Simulation summary

* Si(100)-(2×1):H with one H bonded to each Si of every dimer, band of the O-C stretch of CH3 bonded to O (mixed with the skeletal bend at Si bonded to C, two O and Si; 3 modes per cell) at the reacting site after the step Si-H* + Si(nPr)(OMe)3 → Si-Si(nPr)(OMe)2* + MeOH, 1.2 nm² supercell: PBEsol (remark: not checked against measurements; the product may have lower forms) per-cell infrared absorption intensity for light polarized normal to the surface 38 km/mol
* a-SiO₂ with 4.1 surface OH sites per nm², band of the bend of OH bonded to Si (one mode per cell) at the reacting site after the step O-H* + SiMe3Cl → O-SiMe2Cl* + CH4, 1.5 nm² supercell: PBEsol (remark: not checked against measurements; one small patch, and a learned potential made the glass; the product may have lower forms) per-cell infrared absorption intensity for light polarized normal to the surface 4.9 km/mol